Calculated properties

| compound | case | theory | remark | free-surface segregation energy from a substitutional site in bulk IrAl (negative if bound), solute on the IrAl fracture surface [eV] |
|---|---|---|---|---|
| IrAl(110)/O-terminated α-quartz SiO2(0001) coincidence interface with Ti substituted on Ir sites | one solute per 1.27 nm² of interface, lattice-matched at 10:6 surface cells with a 0° twist, mismatch strain of 1.4% and -0.6% taken up by SiO2 | DFT (r2SCAN) | not checked against measurements; an idealized interface, with no sites tried inside the SiO2; the partner has distorted; the host has moments that may be an artifact; the conductor would break within itself first; the fracture surfaces are metastable; the bare oxygen-rich face may have a lower form | -3.65 |